Calculated properties

Crystal  Space group  Theory  Calculated energy gap (T = 300 K) [eV]
monoclinic KSrSiTe3  C2/m, monoclinic  HSE06's gap, shifted by Allen-Heine-Cardona theory (PBEsol) and a learned potential's expansion (of a structure that only it relaxed)  2.53